Calculations on the aqueous conversion of [V(C2H5O7P2)(OH)(H2O)3]⁻ (octahedral, triplet, ligand bound by 2 phosphoryl O, protonated at alcohol O and phosphoryl O) to [V(C2H6O7P2)(OH)2(H2O)2]⁻ (octahedral, triplet, ligand bound by 2 phosphoryl O, protonated at alcohol O and phosphoryl O ×2) (balanced by liquid water; ligand, in any protonation state: 1-hydroxyethane-1,1-diphosphonate) with ωB97M-V/SMD//B3LYP-D4 with no outer waters (remark: not checked against measurements) yield a standard Gibbs free energy change at 25 °C of 1.2 kJ/mol. With PBE0-D3(BJ)/SMD//B3LYP-D4 with no outer waters, we obtain for the aqueous conversion of [Sc(H3SiO4)(OH)(H2O)4]⁺ (octahedral, singlet, ligand bound by 1 O, protonated at O ×3) to [Sc(H3SiO4)(OH)(H2O)5]⁺ (pentagonal bipyramidal, singlet, ligand bound by 1 O, protonated at O ×3) (balanced by liquid water; ligand, in any protonation state: silicate) (remark: not checked against measurements; a structure keeps a stray imaginary mode) a standard Gibbs free energy change at 25 °C of 20.9 kJ/mol. With LC-ωPBE-D3(BJ)/SMD//B3LYP-D4 with no outer waters, we obtain for the aqueous conversion of [Sn(C2H3O2)(OH)4(H2O)]⁻ (octahedral, singlet, ligand bound by 1 carboxyl O) to [Sn(C2H3O2)(OH)4]⁻ (octahedral, singlet, ligand bound by 2 carboxyl O) (balanced by liquid water; ligand, in any protonation state: acetate) (remark: not checked against measurements) a standard Gibbs free energy change at 25 °C of -12.1 kJ/mol. With r2SCAN-D4/SMD//B3LYP-D4 with no outer waters, we obtain for the aqueous conversion of [Zr(HPO4)2(OH)(H2O)2]⁻ (pentagonal bipyramidal, singlet, ligand bound by 4 phosphoryl O, protonated at phosphoryl O ×2) to [Zr(HPO4)2(OH)(H2O)3]⁻ (pentagonal bipyramidal, singlet, ligand bound by 3 phosphoryl O, protonated at phosphoryl O ×2) (balanced by liquid water; ligand, in any protonation state: phosphate) (remark: not checked against measurements) a standard Gibbs free energy change at 25 °C of 0.8 kJ/mol. Calculations on the aqueous conversion of [Hf(C2H3NO2)(OH)4]²⁻ (distorted octahedral, singlet, ligand bound by 1 O on N and 1 carbonyl O) to [Hf(C2H4NO2)(OH)5]²⁻ (octahedral, singlet, ligand bound by 1 O on N, protonated at amide N) (balanced by liquid water; ligand, in any protonation state: acetohydroxamate) with ωB97M-V/SMD//B3LYP-D4 with no outer waters (remark: not checked against measurements) yield a standard Gibbs free energy change at 25 °C of 13.8 kJ/mol. Calculations on the aqueous conversion of [Ca(SO4)(H2O)7] (square antiprismatic, singlet, ligand bound by 1 sulfuryl O) to [Ca(SO4)(H2O)5] (pentagonal bipyramidal, singlet, ligand bound by 2 sulfuryl O) (balanced by liquid water; ligand, in any protonation state: sulfate) with PBE0-D3(BJ)/SMD//B3LYP-D4 with no outer waters (remark: not checked against measurements) yield a standard Gibbs free energy change at 25 °C of -14.5 kJ/mol. Calculations on the aqueous conversion of [Bi(C2O4)(OH)(H2O)3] (pentagonal pyramidal, singlet, ligand bound by 2 carboxyl O) to [Bi(C2O4)(OH)(H2O)2] (square pyramidal, singlet, ligand bound by 2 carboxyl O) (balanced by liquid water; ligand, in any protonation state: oxalate) with ωB97M-V/SMD//B3LYP-D4 with no outer waters (remark: not checked against measurements) yield a standard Gibbs free energy change at 25 °C of -4.0 kJ/mol. Calculations on the aqueous conversion of [Ge(C7H4O3)(OH)3]⁻ (trigonal bipyramidal, singlet, ligand bound by 1 carboxyl O and 1 phenolic O) to [Ge(C7H5O3)(OH)4]⁻ (trigonal bipyramidal, singlet, ligand bound by 1 carboxyl O, protonated at phenolic O) (balanced by liquid water; ligand, in any protonation state: salicylate) with PBE0-D3(BJ)/SMD//B3LYP-D4 with no outer waters (remark: not checked against measurements) yield a standard Gibbs free energy change at 25 °C of -3.5 kJ/mol.